Simulation summary

HSE12s run on LiCd3Ta2Pd18 in I4mm finished: density of states N(E) averaged over approximately EF ± 0.4 eV = 0.420 states/eV per atom
SOGGA11 run on AuIn2 in No. 62, (010) in-plane biaxial strain of -2% finished: density of states N(E) averaged over approximately EF ± 0.4 eV = 0.378 states/eV per atom
r²SCAN+rVV10 run on Sr4In2Zn6Sn3Ge5 in No. 42, (001) in-plane biaxial strain of +0.75% finished: density of states N(E) averaged over approximately EF ± 0.4 eV = 0.181 states/eV per atom, elastic strain energy = 1.032 meV per atom, ⟨σ∥⟩ (tension positive) = 0.914 GPa
rev-vdW-DF2 run on Pt2S3Te in No. 6 finished: density of states N(E) averaged over approximately EF ± 0.4 eV = 0.258 states/eV per atom